DFT results

Compound; Symmetry; Case; Theory; Remark; Specific surface energy [J/m^2]
orthorhombic Ge4Ni7; Imm2, no. 44; (010) facet, non-spin-polarized; DFT (r2SCAN); -; 1.58
hexagonal titanium monoselenide; P-6m2, no. 187; (11-20) facet; DFT (r2SCAN); -; 1.27
ScFe2Si2; I4/mmm; (001) surface; DFT (r2SCAN); -; 2.00
TiMnPt2; P4/mmm; (101) surface; DFT (r2SCAN); -; 2.07
triclinic Al2CaN6Si2Sr; P1, no. 1; (011) facet; DFT (r2SCAN); -; 1.78
cubic double perovskite Ba2O6OsSc; -; (110) facet; DFT (r2SCAN); -; 1.53
Sc2IrIn8; P4/mmm; (001) surface; DFT (r2SCAN); -; 0.82
ThFe4Co; P-6m2; (10-11) surface; DFT (r2SCAN); -; 2.06
orthorhombic Ba3MgO4; Amm2, no. 38; (211) facet; DFT (r2SCAN); perhaps lowered by a distortion; 0.38
tetragonal Ga4ScV2; I4/mmm, no. 139; (101) facet; DFT (r2SCAN); -; 1.52
orthorhombic AgCaSb; Pnma, no. 62; (100) facet; r²SCAN+rVV10; -; 0.90
orthorhombic AsPZn; I2_12_12_1, no. 24; (011) facet; DFT (r2SCAN); -; 0.76